First-principles data

1. scandium aluminate in R3, 50% unlike-species pairs, R3 ordering: PBE+D2 (remark: doubtful: it includes the strain energy of another functional's geometry) energy relative to the R3c order 38.96 meV/atom
2. LiTaO3 in R3, R3 order with 71% unlike pairs: MACE-MPA-0 (machine-learned potential) energy relative to the R3c order 69.79 meV/atom
3. AgNbS₃ in R-3, 38% unlike-species pairs, R3 ordering: PBEsol energy relative to the R3c order -41.88 meV/atom
4. GaAlO₃ in R-3: WC (remark: doubtful: it includes the strain energy of another functional's geometry) energy relative to the R3c order 14.47 meV/atom